r2SCAN+rVV10 run on bare Cu(111), surface Cu atom (bonded to 9 Cu, and to O of the adsorbate; 0.1 Å above the adsorbate-free surface's top heavy atom; one of 2 alike) beside intact adsorbed Si(OMe)4, coverage 1.14 per nm² finished: shortest Cu–Cu bond length = 2.53 Å, longest Cu–Cu bond length = 2.55 Å, substrate–adsorbate bond distance d(Cu–O) = 2.26 Å